First-principles data

r²SCAN predicts that 6R-CaSi2 in R-3m has a ρ<sub>calc</sub> of 2.44 g/cm^3, a decomposition energy ΔE<sub>d</sub> (compound minus competing phases) of -16 meV atom⁻¹, an E<sub>coh</sub> per atom of 4.24 eV/atom and a DOS(E<sub>F</sub>) of 0.15 per eV per atom. In the lab, it shows a density of 2.5 g/cm³ (C12).
r²SCAN+rVV10 predicts that the (001) surface of ZrNBr in Pmmn has a VBM depth below vacuum of 6.7 eV.
r²SCAN+rVV10 predicts that sodium tetrachloropalladate (Na<sub>2</sub>PdCl<sub>4</sub>) in No. 14 has a ρ<sub>calc</sub> of 3.11 g/cm^3, a decomposition energy ΔE<sub>d</sub> (compound minus competing phases) of 24 meV atom⁻¹ and an E<sub>coh</sub> per atom of 3.22 eV/atom.
r²SCAN+rVV10 gives ReLiO<sub>2</sub>F<sub>4</sub> in No. 113 an ε<sub>STH</sub> − ε<sub>VBM</sub> of 3.03 eV, a self-trapping energy of the hole polaron of 1.04 eV and an energy barrier for small-polaron hopping of holes of 0.34 eV.